Calculated properties

Rh-Pt compound RhPt (space group R-3m, #166), (11-20)-oriented surface, 9.5 Å thick layer | RPBE | DOS near EF (about ±0.2 eV): 1.798 states/eV per atom
TaWN2 (tantalum tungsten nitride) (space group Imm2, #44), (100)-oriented surface, 4.3 Å thick layer | r²SCAN | DOS near EF (about ±0.2 eV): 0.805 states/eV per atom